* tetragonal Cr2 Ta3 (space group I4/mmm, no. 139): PET-OMat-S (machine-learned potential) (remark: without LO-TO splitting) top zone-centre optical mode 271 cm⁻¹
* vulcanite copper monotelluride: DFT-LDA mean Fermi speed 7.730 10⁵ m/s
* orthorhombic Al1 B1 P2 (space group Pmc21, no. 26): r2SCAN meta-GGA volume per atom 15.8 Å³ per atom
* trigonal Mo1 Nb4 Ta1 (space group P-3m1, no. 164): DFT (PBEsol) volume per atom 17.1 Å³ per atom
* B3 beryllium selenide, (001) biaxial strain, ε∥ = +3%, ε⊥ = 0: HSE06 hybrid DFT calculated band gap Eg 3.42 eV; vs expt.: unstrained BeSe (F-43m): band gap 4.0 eV
* CaCuB (space group P-6m2): rVV10 enthalpy of formation 0.13 eV atom⁻¹
* orthorhombic Ga2 Mg1 N4 Si1 (space group Pmm2, no. 25): AFQMC cohesion energy 4.848 eV atom⁻¹
* tetragonal Al2 Co3 Zn1 (space group P4/mmm, no. 123), using the MgCo3Al2 cell parameters: DFT (PBEsol) phonon-limited in-plane resistivity ρab at 300 K 5.514 μΩ·cm, c-axis electron-phonon resistivity at 300 K 7.630 μΩ·cm, λ 0.067, mean free path le of conduction electrons at 300 K 27.95 nm
* VBiTe (space group Pmn21): SevenNet-0 (machine-learned potential) (remark: not the ground state; without LO-TO splitting) top zone-centre optical mode 216 cm⁻¹
* tetragonal ordered CdSn0.5Si0.5P2 (space group I-4, no. 82): HSE06 hybrid DFT calculated smallest direct gap 1.968 eV
* cubic La1 O6 P1 Ra2 (space group Fm-3m, no. 225): DFT (PBEsol) bulk modulus B0 148 GPa
* trigonal Al2 Cu3 Pd1 Zr2 (space group P3m1, no. 156): r2SCAN meta-GGA enthalpy of formation -0.51 eV atom⁻¹
* CrB-type yttrium monosilicide (space group Cmcm, no. 63): r²SCAN+rVV10+SOC volume per atom 21.6 Å³ per atom
* tetragonal Cu3 Sb1 Se4 (space group I-42m, no. 121): DFT (PBEsol) (remark: without LO-TO splitting) top zone-centre optical mode 208 cm⁻¹
* orthorhombic Ag2 Ga1 Si1 Y1 (space group Cmcm, no. 63): DFT-LDA (remark: doubtful: it includes the strain energy of another functional's geometry) enthalpy of formation -0.45 eV atom⁻¹
* monoclinic ordered In0.5GaAl1.5As2Bi (space group Cm, no. 8): DFT (PBEsol) GH 28.93 GPa, Young's modulus E in the Hill approximation 73.96 GPa, maximum zone-centre vibrational frequency of the computational cell 346.5 cm⁻¹, Poisson's ratio (Voigt–Reuss–Hill average) 0.278, isotropic aggregate VP 4.130 km s⁻¹, shear sound speed (polycrystalline) 2.288 km s⁻¹
* HfZrSi (space group P4/nmm): r²SCAN+rVV10 volume per atom 19.0 Å³ per atom
* hexagonal B4 Ca1 Y1 (space group P6/mmm, no. 191): r2SCAN meta-GGA volume per atom 12.2 Å³ per atom
* orthorhombic ordered Rb0.5Li0.5HI2 (space group I222, no. 23): MACE-MPA-0 (machine-learned potential) enthalpy of formation -0.82 eV atom⁻¹
* orthorhombic Ca1 O8 S1 Zr2 (space group Cmmm, no. 65): r2SCAN meta-GGA reciprocal of the direction-averaged inverse hole effective mass 2.925 mₑ
* Hf2TiMnAl3 (space group P6mm), -2% uniaxial strain along [11-20]: MACE-MPA-0 (machine-learned potential) softest optical mode frequency at q = 0 (negative if unstable) 92.95 cm⁻¹
* tetragonal As3 Ca4 Cs1 (space group P4/mmm, no. 123): SCAN+rVV10 reciprocal of the direction-averaged inverse hole effective mass 0.450 mₑ
* 1T-vanadium ditelluride, (0001) in-plane biaxial strain of -3%: r²SCAN+D3(BJ) magnetic moment 0.45 μ_B/atom
* rhombohedral ordered Ge0.1Sn0.9 (space group R3m, no. 160): PET-OMat-S (machine-learned potential) volume per atom 35.5 Å³ per atom